Calculated properties

At the HSE06@PBE level, the (100) InGa2P3 surface (I-4m2, no. 119) (5.9 Å film) shows a calculated smallest direct gap of 1.482 eV.

At the DFT-PBEsol level, Sb substituting for Ti in Pb3ZrTi2O9 (Cmm2) (1 in 4) shows a net spin moment of the cell of 1 μB and a largest spin moment on one atom of 0.259 μB.